At the PET-OMat-S (machine-learned potential) level, FeNi₃Si₂ [No. 38] shows a G_VRH of 60.15 GPa, a Young's modulus (Voigt–Reuss–Hill average) of 162.0 GPa and a highest phonon frequency at q = 0 for the cell used in the calculation of 383.9 cm⁻¹.